PbCdSnS3 [No. 156] by vdW-DF3-opt1 (remark: doubtful) => electron effective mass m* 0.25 m_0
SnPb5O8 [No. 2] by rVV10 (remark: doubtful) => electron effective mass m* 1.24 m_0
Ba2OsBiO6 [R-3] by r²SCAN+SOC (remark: not the ground state) => electron effective mass m* 0.47 m_0
K3In2Br5 [I4/mmm] by BLYP => electron effective mass m* 0.40 m_0